Computed values

Task: estimate the rev-vdW-DF2 result for SiH3CH3 adsorbed on Ni-terminated δ-Ni2Si(100) (axes b < a < c) precovered with 2.9 PF3 per nm² (1.05 nm² cell) (remark: it may split as it lands).
Answer: shortest Si–Ni bond length between adsorbate and surface 2.31 Å, shortest H–Ni bond length between adsorbate and surface 1.54 Å, length of the C–H bond in the adsorbed state 1.10 Å, length of the C–Si bond in the adsorbed state 1.87 Å and maximum Si–H bond distance in the adsorbate 1.82 Å